formula & system & functional & remark & ¹⁴N isotropic hyperfine coupling constant [MHz] & ¹⁴N anisotropic hyperfine constant b (A∥ = a + 2b) [MHz] \\
\hline
AlN & Si$_{Al}$–Zr$_{Al}$ complex, charge 0, spin 1, about C1 symmetry, nucleus: N with 1 Si at 1.71 Å, 2 Al at 1.86 to 1.92 Å and 1 Zr at 2.18 Å, 2.18 Å from the atom with the most spin & r2SCAN on HSE06 geometries & in a test radical the isotropic part was over 25% off the all-electron value & 4.57 & 1.00 \\